- NH2 on bare low-quartz SiO2(0001) with siloxane bridges, molecular adsorbate, areal density 0.70 nm⁻²: ωB97M-V//r²SCAN+rVV10 (remark: not checked against measurements) adsorbate binding energy Eb (more negative = stronger binding) -0.16 eV